First-principles data

Calculations on monoclinic TaVNbTe$_6$ [Cm] with revPBE (remark: doubtful: it includes the strain energy of another functional's geometry) yield an energy of mixing from Ta2NbTe6 and V2NbTe6 in the C2/m structure of 1.529 meV/atom.